Simulation summary

Calculations on the first intermediate in the aqueous cleavage of the Si-O bond of Si(OH)3-OB(OH)3⁻ (a cluster model of borosilicate glass) by H2F3⁻ (3 further explicit waters, etchant at 1 mol/L, associative path; at this point: adduct) with ωB97M-V/SMD//B3LYP-D4 (remark: continuum solvation is poor at so high a charge) yield a Wiberg bond index (WBI) for the Si-O bond to the departing group of 0.68, an IAO net charge q(Si) of the central atom of 1.89 e, a charge of the departing O atom in the intrinsic atomic orbital basis of -0.91 e and a WBI of the newly formed Si–F bond of 0.42.
With ωB97M-V/SMD//B3LYP-D4, we obtain for the fourth transition state in the aqueous cleavage of the Si-O bond of SiF3-OGa(OH)2(H2O) (a cluster model of a silicate of Ga) by F⁻ (3 further explicit waters, etchant at 1 mol/L, associative path; at this point: H transfer) a Wiberg bond index (WBI) for the Si-O bond to the departing group of 0.43, an IAO net charge q(Si) of the central atom of 1.98 e and a charge of the departing O atom in the intrinsic atomic orbital basis of -0.82 e.
With ωB97M-V/SMD//B3LYP-D4, we obtain for the second transition state in the aqueous cleavage of the Si-O bond of Si(OH)-O at a corner of the cube Si8O12, whose other corners bear H (a cluster model of SiO2) by HF with H3O⁺ (3 further explicit waters, etchant at 1 mol/L, its parts already together, associative path; at this point: Si-O breaks and H transfer) a Wiberg bond index (WBI) for the Si-O bond to the departing group of 0.41, an IAO net charge q(Si) of the central atom of 1.92 e and a charge of the departing O atom in the intrinsic atomic orbital basis of -0.92 e.
With ωB97M-V/SMD//B3LYP-D4, we obtain for the intermediate in the aqueous cleavage of the Si-O bond of Si(CH2Cl)(CH3)2-OSiH3 (a cluster model of a silylated oxide or low-k film) by HF2⁻ (3 further explicit waters, etchant at 1 mol/L, associative path; at this point: adduct) a Wiberg bond index (WBI) for the Si-O bond to the departing group of 0.53, an IAO net charge q(Si) of the central atom of 1.54 e, a charge of the departing O atom in the intrinsic atomic orbital basis of -1.01 e and a WBI of the newly formed Si–F bond of 0.28.